Compound & Case & Functional & Remark & Result \\
\hline
bare Si(100), with buckled dimers (p(2×2)) & one impact of a neutral 25 eV Ar atom, incident at 30° from the normal, on a line that passes 0.69 Å from Si at the top and 1.27 Å from Si 1.4 Å below the top, slab at 0 K, depths below the host's highest atom, negative above it & r2SCAN molecular dynamics & one trajectory, not a mean & depth of the projectile (at 1.2 fs) -2.94 Å; depth of the projectile (at 7.1 fs) -2.38 Å; depth of the projectile (at 13.1 fs) -1.82 Å; depth of the projectile (at 19.2 fs) -1.26 Å; depth of the projectile (at 26.3 fs) -0.70 Å; depth of the projectile (at 37.7 fs) -0.17 Å \\
reconstructed β-Si3N4(0001) surface, free of adsorbates & one impact of a neutral 5 eV O atom, normal incidence, impact parameters 1.78 Å to N (0.8 Å deep) and 0.46 Å to Si (1.9 Å deep), slab at 0 K, depth measured from the topmost host atom, positive inward & r2SCAN molecular dynamics & one trajectory, not a mean & depth of the projectile (at 1.1 fs) -1.66 Å; depth of the projectile (at 9.1 fs) -1.03 Å; depth of the projectile (at 16.8 fs) -0.40 Å; depth of the projectile (at 24.8 fs) 0.23 Å; depth of the projectile (at 31.3 fs) 0.60 Å; depth of the projectile (at 40.2 fs) 0.36 Å \\